Simulation summary

compound; case; method; remark; lower bound of log10 of the TiN(100)-to-SiO2 uptake-rate ratio at 150 °C; lower bound of log10 of the TiN(100)-to-SiO2 uptake-rate ratio at 250 °C; lower bound of log10 of the TiN(100)-to-SiO2 uptake-rate ratio at 350 °C; log10 of the TiN(100)/SiO2 uptake rate ratio, upper limit, at 150 °C; log10 of the TiN(100)/SiO2 uptake rate ratio, upper limit, at 250 °C; log10 of the TiN(100)/SiO2 uptake rate ratio, upper limit, at 350 °C
bare TiN(100) versus amorphous SiO2 with 4.1 OH per nm²; "initial uptake of RuO4 after the inhibitor pyridine (100 Pa; a full layer wherever it stays), gas-phase precursor at a pressure of 10 Pa"; transition-state theory on r2SCAN+rVV10 (no better than guessing on published processes); "this method missed its lab check on sticking probabilities; first steps on ideal surfaces, not a film's selectivity; one patch of a glass that a learned potential made; the limits are for a further step that takes 1 s or no time; the slab has a lower form; this approach missed its lab check on selectivity; uptake on TiN(100) may be too high"; 11.3; 10.0; 9.1; 23.4; 22.0; 21.1